Simulation summary

- CoNi4Ag3 in #99: LDA density of states within about 0.2 eV of the Fermi level 1.074 states/eV per atom, spin polarisation near the Fermi level -66.75 %, largest spin moment on one atom 1.659 μB